{"compound": "Ba1 Sb2 Zn2", "space_group": "Pnma", "system": "electron carriers", "method": "HSE06 with spin–orbit coupling", "Seebeck coefficient at 900 K (doping 1e+18 per cm³) [μV/K]": -61, "Seebeck coefficient at 900 K (doping 1e+19 per cm³) [μV/K]": -86, "Seebeck coefficient at 900 K (doping 1e+20 per cm³) [μV/K]": -139}